Within DD-RSH-CAM, germanium on the antimony site in rhombohedral antimony telluride (space group R-3m) is found to have a nearest-neighbour Ge–Te distance, charge state -1 of 2.88 Å and an off-center displacement of Ge (charge state -1) of 0.01 Å. Within DD-RSH-CAM, a substitutional germanium dopant in trigonal tellurium (space group P3_121) is found to have a nearest-neighbour Ge–Te distance, charge state -2 of 2.76 Å and an off-center displacement of Ge (charge state -2) of 0.15 Å.